{"formula": "Hf4InAsN2", "sg": "P-6m2", "xc": "r2SCAN meta-GGA", "permittivity at 633 nm (ε1)": 2.2, "permittivity at 633 nm (ε2)": 20}
{"formula": "CaCuF₄", "sg": "Cmc2₁", "xc": "r2SCAN+U", "magnetic moment [μB/atom]": 0.0}